First-principles data

In2Al2BAs5 in Cm, (010) surface, 7.9 Å film; PBEsol+D3(BJ) (remark: doubtful: it includes the strain energy of another functional's geometry); surface energy σ 0.87 J/m²
FePd2Ni4 intermetallic in C2/m, monoclinic, (100) facet, film thickness 4.2 Å; EAM (force field); surface energy σ 1.85 J/m²
Al2In2OS5 in C2, monoclinic, (100) facet, film thickness 9.1 Å; SevenNet-0 (machine-learned potential); surface energy σ 0.32 J/m²
stishovite (silica), (100) facet, film thickness 12.7 Å; MACE-MPA-0 (machine-learned potential); surface energy σ 0.96 J/m² [experiment: SiO2 (phase not stated): mean surface energy = 0.2577 J/m² (powder, filler surface in air, sum of dispersion and polar components, gravimetric wetting measurement)]
ZrTiSi2 in Pmn21, (100) surface, 7.5 Å film; SevenNet-l3i5 (machine-learned potential); surface energy σ 1.81 J/m²
FeMoAs2 in Pmn21, (100) surface, 8.4 Å film; DFT (PBE); surface energy σ 1.42 J/m²
chromium zirconium nitride (CrZrN2) in P4/mmm, tetragonal, (110) facet, film thickness 4.4 Å; MACE-MPA-0 (machine-learned potential); surface energy σ 1.10 J/m²
ordered Hf0.5Zr0.5C in Pmmn, orthorhombic, (010) facet, film thickness 9.3 Å; PET-OMat-S (machine-learned potential); surface energy σ 1.66 J/m²
chalcopyrite As2BeSi, (110) facet, film thickness 15.1 Å; WC (remark: doubtful: it includes the strain energy of another functional's geometry); surface energy σ 1.00 J/m²
AgCu intermetallic in P4/nmm, tetragonal, (001) facet, film thickness 7.2 Å; PET-OMat-S (machine-learned potential); surface energy σ 0.87 J/m²
zinc-blende GaBi in F-43m, (110) surface, 13.4 Å film; r2SCAN meta-GGA (remark: doubtful: it includes the strain energy of another functional's geometry); surface energy σ 0.40 J/m²
MoRu intermetallic in P-6m2, hexagonal, (11-20) facet, film thickness 6.9 Å; DFT (PBE); surface energy σ 2.69 J/m²
Ni2AuBi intermetallic in Fm-3m, cubic, (110) facet, film thickness 6.7 Å; DFT (PBEsol); surface energy σ 0.90 J/m²
ScTaC2 in R-3m, (11-20) surface, 7.9 Å film; DFT (PBE) (remark: doubtful: it includes the strain energy of another functional's geometry); surface energy σ 3.21 J/m²
MnCo intermetallic in P-6m2, hexagonal, (11-20) facet, film thickness 7.3 Å; DFT (PBEsol) (remark: doubtful); surface energy σ 3.83 J/m²
L12 Pd3Ti, (111) facet, film thickness 8.9 Å; DFT (PBEsol); surface energy σ 1.88 J/m²
layered hexagonal aluminum nitride in P63/mmc, hexagonal, (10-10) facet, film thickness 17.2 Å; MS2 (remark: doubtful: it includes the strain energy of another functional's geometry); surface energy σ 2.04 J/m²
thorium ruthenium boride (ThRu2B2) in Fddd, orthorhombic, (001) facet, film thickness 5.0 Å; PET-MAD-S 1.6 (machine-learned potential); surface energy σ 2.14 J/m²
Cu3Sn in Pmmn, (100) surface, 6.5 Å film; DFT (PBE); surface energy σ 0.87 J/m²
Ru in Fm-3m, (111) surface, 13.0 Å film; revPBE (remark: doubtful: it includes the strain energy of another functional's geometry); surface energy σ 2.18 J/m²
ordered In0.5Ga0.5P0.5As0.5 in R3m, rhombohedral, (11-20) facet, film thickness 8.1 Å; PET-OMat-S (machine-learned potential); surface energy σ 0.44 J/m²
titanium tin sulfide (TiSnS4) in Imma, orthorhombic, (110) facet, film thickness 5.0 Å; DFT-LDA (remark: doubtful: it includes the strain energy of another functional's geometry); surface energy σ 0.45 J/m²
CaSn intermetallic in Cmcm, orthorhombic, (010) facet, film thickness 22.9 Å; DFT (PBEsol); surface energy σ 0.45 J/m²
ordered In0.8Al0.2P0.6Sb0.4 in Cm, monoclinic, (010) facet, film thickness 8.5 Å; r²SCAN+D3(BJ)-ATM (remark: doubtful: it includes the strain energy of another functional's geometry); surface energy σ 0.65 J/m²